DFT results

Task: estimate the r²SCAN result for NaDySe₂ [#166].
Answer: density of states within about 0.2 eV of the Fermi level 0.822 states/eV per atom, mean Fermi velocity 0.594 10⁵ m/s, spin polarisation near the Fermi level -96.82 % and largest spin moment on one atom 4.887 μB

Task: estimate the optB88-vdW result for V₅IrGa₂ [#139].
Answer: density of states within about 0.4 eV of the Fermi level 1.218 states/eV per atom

Task: estimate the GGA-PBEsol result for bismuth on the antimony site in Zr₅Sb₃As [#193] (substituted fraction x = 1/12).
Answer: density of states within about 0.4 eV of the Fermi level 0.553 states/eV per atom

Task: estimate the r2SCAN+rVV10 result for a two-dimensional structure of Y₂CI₂ [#164] (2L).
Answer: electron affinity 4.55 eV

Q: What does GGA-PBEsol give for Ti2CoPdGe2 [Amm2]?
A: The density of states within about 0.4 eV of the Fermi level is 0.809 states/eV per atom, the spin polarisation near the Fermi level is -1.94 % and the largest spin moment on one atom is 0.457 μB.

Task: estimate the LDA result for the (11-20) surface of CdHgSSe [P3m1] (10.6 Å film) (remark: doubtful: it includes the strain energy of another functional's geometry).
Answer: surface energy 0.34 J/m²

Task: estimate the WC result for niobium on the silicon site (6-fold site) in gamma-Si₃N₄ [#227] (x_Nb = 16.7%) (remark: doubtful: the moment doesn't fit the electron count, so bands are partly filled on this k-mesh).
Answer: net spin moment of the cell 0.648 μB and largest spin moment on one atom 0.375 μB

Q: What does GAM give for the (110) surface of MgTaIrZn [F-43m] (4.4 Å film) (remark: doubtful: it includes the strain energy of another functional's geometry)?
A: The surface energy is 1.98 J/m².

Q: What does optPBE-vdW give for LaRhGe [#12] (remark: doubtful: it includes the strain energy of another functional's geometry)?
A: The formation energy is -0.86 eV per atom.

Task: estimate the r2SCAN+D3(BJ) result for Ge substituting for Bi (site 2 of 2) in CuBi4Te7 [P-3m1] (1 in 12).
Answer: substitution energy 0.80 eV

Q: What does HSE give for antifluorite Mg₂Si?
A: The calculated widest gap near the Fermi level is 0.577 eV and the calculated gap between filled and empty levels is 0.577 eV.
Experimentally, Mg2Si (Fm-3m) has a band gap of 0.77 eV (antifluorite, 0 K).

Q: What does r²SCAN give for neutral indium on the antimony site (site 1 of 2) in In₅AsSb₄ [#12] (30-atom simulation cell)?
A: The density of states within about 0.4 eV of the Fermi level is 0.476 states/eV per atom.

Task: estimate the r²SCAN result for Na₂LaBiTe₄ [#10].
Answer: lattice constant a 7.915 Å, lattice constant b 4.568 Å and lattice constant c 7.976 Å

Task: estimate the GGA-PBEsol result for the (100) Ta₂WB₂ surface [#127] (15.2 Å thick film).
Answer: surface energy 4.06 J/m²

Q: What does r²SCAN give for a neutral Cu-on-Al antisite (next to 5 Cu and 1 Ru) in RuCu4Al5 [Cm] (30-atom cell, from the pure elements) (remark: doubtful: a label or description may not fit the structure that was computed)?
A: The formation energy is 0.80 eV.

Task: estimate the GGA-PBEsol result for As substituting for Se (4-fold site) in La2Se3 [P21/m] (1 in 24).
Answer: substitution energy 2.39 eV